First-principles data

decomposition of surface-bound CHCCCH to 2 surface-bound CHC fragments on the Rh(100) facet by r2SCAN+rVV10//rev-vdW-DF2 (remark: not checked against measurements) → reaction energy for separately adsorbed reactants and products -0.38 eV
reaction Ir(Cp)* + O* → Ir(cyclo[CCHCHCHCH])* + OH* on Ir(100) by optB88-vdW//rev-vdW-DF2 (remark: this method puts whole depositions too far uphill; an adsorbate's ring lies on the surface, and has nearly left its metal) → reaction energy for separately adsorbed reactants and products 0.27 eV